L12 PdCu3; r2SCAN meta-GGA; maximum phonon frequency 257 1/cm; first moment of the normalized phonon density of states 162 1/cm; Debye temperature from the mean phonon frequency 310 K; maximum phonon gap 0 1/cm; zero-point vibrational energy 30.1 meV atom⁻¹; specific heat at constant volume at 298 K 0.318 J/g·K [measured: PdCu3 (disordered fcc (A1), Fm-3m): Debye temperature = 323 K (calorimetric)]
CaNb3O6 [Immm]; PBEsol+U; frequency of the strongest IR mode 476 1/cm; integrated intensity of the strongest infrared absorption band 2680 km/mol; sum of IR intensities 15004 km/mol; highest longitudinal-optic (LO) polar mode frequency 690 1/cm
6H-perovskite Ba3TiIr2O9; r2SCAN meta-GGA; single-axis rms displacement u_rms (Ba, 298 K) 0.080 Å; single-axis rms displacement u_rms (Ti, 298 K) 0.066 Å; single-axis rms displacement u_rms (Ir, 298 K) 0.053 Å; single-axis rms displacement u_rms (O, 298 K) 0.083 Å
Ag3InTiSe4 [P-43m]; HSE06 hybrid DFT; electronic dielectric constant 6.88; RI 2.62; double refraction 0.000; sub-bandgap reflectance 0.201; high-frequency polarizability α∞ 39.3 Å³ per formula unit
Sr3P3N7 [P2/c]; r2SCAN meta-GGA; frequency of the strongest IR mode 917 1/cm; integrated intensity of the strongest infrared absorption band 2913 km/mol; sum of IR intensities 14833 km/mol; highest longitudinal-optic (LO) polar mode frequency 1169 1/cm
Ba2LaTaO6 [R-3], hole carriers; r2SCAN + spin-orbit coupling; maximum PF/τ at room temperature 30 ×10¹⁰ W/(m K² s); maximum PF/τ at 600 K 43 ×10¹⁰ W/(m K² s); maximum PF/τ at 900 K 49 ×10¹⁰ W/(m K² s)
Sr2BiGaSe5 [Cmc21], evaluated at temperature T = 600 K; r2SCAN+rVV10; median mean free path of heat carriers 7.5 nm; median vg (heat carriers) 1.6 km s⁻¹; median lifetime of the phonons responsible for heat conduction 4.5 ps
Sc2WO6 [P321]; r2SCAN meta-GGA; binding energy per atom relative to free atoms (SOC included) 6.83 eV per atom